Calculated properties

When an As dangling bond (backed by two Ga and one Al) with S in place of the As near the interface of Al2O3 on As-terminated GaAs(001) (1.0 Å into the GaAs from interface 2, the lower As-terminated (001) face of GaAs against Al2O3) is calculated with r2SCAN meta-GGA (remark: one site in one model; one charge is only metastable; the carrier is trapped on other atoms nearby; the same calculation in HSE06 missed its lab check), the E(+1/0) − EV, with EV of GaAs is -0.11 eV.

We ran TASK on an O vacancy near the interface of HfO2 on GaAs(110) (5.4 Å into the amorphous HfO2 from interface 1, the upper (110) face of GaAs against HfO2, at a site bonded to 3 Hf) (remark: one site in one model; a metastable level in HSE06; not converged with the cell's size; a lower structure may be missing; the same calculation in HSE06 missed its lab check) and found that its E(+2/+1) − EV, with EV of GaAs is 1.09 eV.

We ran r2SCAN meta-GGA on an As vacancy near the interface of Al0.25Ga0.75As strained in-plane to the GaAs(001) lattice (0.7 Å into the GaAs from interface 1, at a site bonded to 4 Ga) (remark: one site in one model; a metastable level in HSE06; the same calculation in HSE06 missed its lab check) and found that its E(+1/0) − EV, with EV of GaAs is 0.48 eV and its E(0/-1) − EV, with EV of GaAs is 0.41 eV.

We ran r2SCAN meta-GGA on P vacancy (V_P) near the heterojunction of pseudomorphic In0.5Ga0.5P with GaAs(001) (0.7 Å into the In0.5Ga0.5P from interface 1, at a site bonded to 3 Ga + 1 In) (remark: one site in one model; one charge is only metastable; includes a wider rearrangement of the stack; not converged with the cell's size; the same calculation in HSE06 missed its lab check) and found that its E(-1/-3) − EV, with EV of GaAs is 0.99 eV and its E(-2/-3) − EV, with EV of GaAs is 1.00 eV.